[WC] intermetallic ReOs (space group Pmma) (remark: doubtful: it includes the strain energy of another functional's geometry): alloy formation energy referenced to the P63/mmc phases of rhenium and osmium = -94.95 meV/atom